Compound; Space group; System; Theory; Remark; Engineering shear strain at peak shear stress [%]
cubic gallium antimonide; #216; in shear on (111) along [11-2], other stresses relaxed; RPBE; not checked against measurements; 28
cubic aluminum antimonide; #216; in shear on (111) along [-1-12], other stresses relaxed; GGA-PBEsol; not checked against measurements; 25.8
IrAl3; P63/mmc; Na3As-type structure, in shear on (0001) along [-12-10], other stresses relaxed; RPBE; "not checked against measurements; in r2SCAN an instability sets in before the peak"; 28
tetragonal stannic oxide; #136; rutile-type structure, in shear on (110) along [001], other stresses relaxed; r²SCAN; not checked against measurements; 28
cubic platinum dialuminide; #225; fluorite-type structure, in shear on (111) along [-1-12], other stresses relaxed; GGA-PBEsol; "not checked against measurements; in r2SCAN an instability sets in before the peak"; 12.2
GaN; F-43m; in shear on (111) along [11-2], other stresses relaxed; r²SCAN; "not checked against measurements; another distortion may set in much earlier"; 45.5
tetragonal diplatinum silicide; #139; in shear on (011) along [100], other stresses relaxed; GGA-PBEsol; "not checked against measurements; the crystal gives way abruptly"; 7.9
tetragonal titania; #141; anatase structure, in shear on (011) along [100], other stresses relaxed; GGA-PBEsol; not checked against measurements; 13.1